Compound; Space group; Method; Result
orthorhombic HfZr₅GaSb₂; Amm2; PBEsol; bulk modulus B 124 GPa
SrCaAg; P-1; vdW-DF-cx; near-Fermi-level density of states (DOS, window half-width ≈ 0.4 eV) 0.748 states/eV per atom